Q: What does DFT (LDA) give for Ta2ZnAl (I4/mmm)?
A: The electronic density of states near the Fermi level (within about 0.2 eV) is 0.482 states/eV per atom.

Q: What does DFT-r2SCAN give for Cr4In (I4/m)?
A: The electronic density of states near the Fermi level (within about 0.2 eV) is 0.752 states/eV per atom.